formula	space group	theory	result
NbIr6Al5	Immm	r2SCAN	average Bader volume of Nb 11.2 Å^3; average Bader volume of Ir 22.5 Å^3; average Bader volume of Al 4.5 Å^3
EuSi(PO4)2	C2/m	r2SCAN	avg. Bader charge (Eu) 1.70 e; avg. Bader charge (Si) 3.38 e; avg. Bader charge (P) 3.91 e; avg. Bader charge (O) -1.61 e